First-principles data

Task: estimate the HSE06 result for Sn2SiSe3S [Cc].
Answer: energy relative to the Cm order with 56% unlike pairs -8.608 meV/atom